## aqueous cleavage of the Si-As bond of SiH2(OH)-AsH2 (a cluster model of arsenic-doped silicon) by HF with H3O⁺, 3 additional explicit water molecules, 1 M preassociated etchant, associative pathway
ωB97M-V/SMD//B3LYP-D4 results
remark: this method missed its lab check
Gibbs energy of the reactant complex relative to the separated reactants (25 °C): 22.7 kJ/mol
Gibbs energy of the first transition state relative to the separated reactants (Si-F forms and 3 H transfers, 25 °C): 53.1 kJ/mol
Gibbs energy of the first intermediate relative to the separated reactants (adduct, 25 °C): 11.9 kJ/mol
Gibbs energy of the second transition state relative to the separated reactants (H transfer, 25 °C): 51.2 kJ/mol
Gibbs energy of the second intermediate relative to the separated reactants (adduct, 25 °C): 15.9 kJ/mol
Gibbs energy of the third intermediate relative to the separated reactants (adduct, 25 °C): 26.8 kJ/mol